According to DD-PBE0 on HSE06 geometries, the Zn_{Ga}–F_{N} center in wurtzite GaN (P6_3mc, hexagonal) (charge 0, spin 1/2, about C1 symmetry, nucleus: Ga with 4 N at 1.94 to 1.95 Å, 3.15 Å from the atom with the most spin) (remark: this charge is never the stable one) has a C_Q(⁶⁹Ga) of 2.35 MHz and a Voronoi atomic spin population ρ of 0.010 electrons.